Calculated properties

A lithium–magnesium defect pair (LiAl–MgAl) in wurtzite aluminum nitride (charge -1, spin 1, about Cs symmetry, nucleus: Al with 4 N at 1.85 to 1.91 Å, 1.85 Å from the atom with the most spin, mean of 2 alike) was studied in r2SCAN on HSE06 geometries (remark: the isotropic part lacks core polarization), where its isotropic component of the aluminum-27 hyperfine interaction equals -14.5 MHz and its b(²⁷Al) = (A∥ − A_iso)/2 equals 0.46 MHz.